formula	symmetry	case	theory	result	measured
CaMnO3	Pnma	(012) surface	r2SCAN	surface energy σ 1.58 J m⁻²	-
Ca2Al2O5	Ima2	-	r2SCAN	heat of formation -3.31 eV per atom	Ca2Al2O5 (amorphous): formation enthalpy -695 kcal/mol (298 K, glass)
rhombohedral AuAlSi2	R-3m	-	r2SCAN	average volume per atom 19.2 A^3/atom	-
trigonal ZnGaAlAs2Se	P3m1	(11-21) surface plane	r2SCAN	surface energy σ 0.86 J m⁻²	-
Ga2MoO6	P63/mmc	-	r2SCAN	magnetic moment per atom 0.00 μ_B/atom	-
Mn3Zn2Ga	P-3m1	-	r2SCAN	average volume per atom 14.2 A^3/atom	-
tetragonal AgInS2	I4_1/amd	-	HSE06	theoretical VBM–CBM gap 0.00 eV	AgInS2 (chalcopyrite, I-42d): band gap 1.87 eV (direct)
cubic Co7Ir	Fm-3m	-	r2SCAN	magnetic moment per atom 1.78 μ_B/atom	-